- methylated amorphous SiO2 with 2.8 Si-CH3/nm² and 1.4 OH/nm² (model of SiOCH), reaction O-H* + MoO2Br2 → O-MoO2Br* + HBr, supercell area of 1.45 nm²: r²SCAN+rVV10 (remark: this method missed its lab check on barriers; one patch of a glass that a learned potential made; the slab may have a lower form) activation barrier (from the adsorbed state) 0.87 eV, transition-state energy (relative to the separated reactants) 0.17 eV
- a-Si3N4 with 4.3 NH2/nm² and 4.3 NH/nm², etch step (*N)2SiF2 + HF(g) → (*N)SiF3 + *NH (HF breaking the Si-N back bond, with a neighbouring group of the surface as the proton's relay; once the site has reacted with 1 HF; the site also has a dative bond to *NH), at the Si that starts bonded to F at 1.64, F at 1.68, N at 1.86, N at 1.96 and N at 1.97 Å, whose 1.86 Å bond breaks, 1.16 nm² cell: HSE06-D3(BJ)//r²SCAN+rVV10 (remark: r2SCAN+rVV10 missed its lab check on barriers; its edge-sharing tetrahedra may be unusually reactive; one patch of a glass that a learned potential made; one site of one small amorphous model; the surface is metastable, as it has a lower form) activation barrier (from the adsorbed state) 1.26 eV, transition-state energy (relative to the separated reactants) 0.41 eV
- Si(001)-(2×1) with no spectator adsorbates around the reaction site, reaction I* + H* → HI(g) (recombinative desorption) at the two atoms of one dimer (Si-I and Si-H), surface supercell of 2.36 nm²: rev-vdW-DF2//r²SCAN+rVV10 (remark: r2SCAN+rVV10 missed its lab check on barriers; no saddle was found) activation barrier 2.77 eV
- hydroxylated (0001) surface of α-Al2O3 with a bridging OH density of 15.3 nm⁻², reaction O-AlMe(OiPr)* + H2O → O-Al(OH)(OiPr)* + CH4 (co-reactant's ligand exchange; following O-H* + AlMe2(OiPr) → O-AlMe(OiPr)* + CH4; the grafted Al is bonded to one O and one OH of the surface), surface supercell of 1.37 nm²: HSE06-D3(BJ)//r²SCAN+rVV10 (remark: r2SCAN+rVV10 missed its lab check on barriers) activation barrier (from the adsorbed state) 0.82 eV, transition-state energy (relative to the separated reactants) 0.05 eV, reverse barrier (from the adsorbed products) 1.75 eV
- rebonded SB-stepped Si(001)-2×1 surface (otherwise bare), reaction H* + H* → H2(g) (recombinative desorption) at the two atoms of the upper terrace's last dimer (Si-H and Ge-H), surface supercell of 4.73 nm²: RPBE//r²SCAN+rVV10 (remark: r2SCAN+rVV10 missed its lab check on barriers; the steps were kept buckled, though a level form with spins is lower in some methods) activation barrier 1.97 eV
- TiN(111), with a full layer of O in the places of the next N, and H on one O in three, reaction O-H* + SiMe2(NMe2)2 → O-SiMe2(NMe2)* + HNMe2 (SiMe2(NMe2)2 = bis(dimethylamino)dimethylsilane), 0.93 nm² cell: r²SCAN+rVV10 (remark: this method missed its lab check on barriers; from a constrained structure, not a true saddle) activation barrier (from the adsorbed state) 1.46 eV, transition-state energy (relative to the separated reactants) 0.26 eV
- bare Mo(110), reaction MoF6 → MoF5* + F* (dissociative adsorption), 1.12 nm² cell: r²SCAN+rVV10 (remark: this method missed its lab check on barriers; a barrierless path may exist; a higher saddle may lie on the way; a lower path may exist; a structure isn't fully relaxed; other bonds change too; the path was followed in a higher electronic state; the saddle covers only a later part of the step) activation barrier (from the start of the path) 2.63 eV, transition-state energy (relative to the separated reactants) -3.33 eV, reverse barrier 2.30 eV